DFT results

formula & space group & case & method & theoretical band-gap energy [eV] \\
\hline
Ni5S8 & C2/m & - & HSE06 hybrid DFT & 0.00 \\
ErNi2Ge2 & I4/mmm & - & HSE06 hybrid DFT & 0.00 \\
Zr$_3$GaN & Cmcm & - & r2SCAN meta-GGA & 0.00 \\
SrAu$_2$Cu & R-3m & (10-10) face, slab thickness = 6.4 Å & HSE06 hybrid DFT & 0.00 \\
ZrTiAg & P4/nmm & (101) face, slab thickness = 9.7 Å & DFT-LDA & 0.00 \\
Y$_5$AgIn$_4$ & P4/mmm & (110) face, slab thickness = 10.0 Å & HSE06 hybrid DFT & 0.00 \\
U$_2$Fe$_2$Sn & P4/mbm & (100) face, slab thickness = 10.8 Å & HSE06 hybrid DFT & 0.00 \\
BeCuS$_2$ & P-4m2 & - & GAM & 0.00 \\
Ta4Nb & I4/m & (001) surface, 8.2 Å film & r2SCAN+SOC & 0.00 \\
MgCd$_3$Hf$_4$Bi$_4$ & Amm2 & - & DFT (PBEsol) & 0.00 \\
Ge$_2$Sn$_2$Se$_3$Te & Amm2 & - & rMGGAC & 0.32 \\
Rh$_5$Ni$_4$ & I4/mmm & - & HSE06 hybrid DFT & 0.00 \\